Pb_In (11-fold site) in In5PtZr (space group P4/mmm, #123) (1 in 20) was studied in PBEsol, where its substitution energy equals 0.80 eV.